Calculated properties

formula  space group  method  remark  hole effective mass (harmonic mean over directions) [m₀]
ZrTi3S6O2  Amm2  r2SCAN+rVV10  -  0.370
Li4TaBiNb2O12  C2  GGA-PBE  doubtful  2.087